Simulation summary

Calculations on TiTa2NbRu4 (space group Cmmm, #65) (at 16 GPa) with DFT (PBE) yield an atomic volume of 15 Å^3/atom.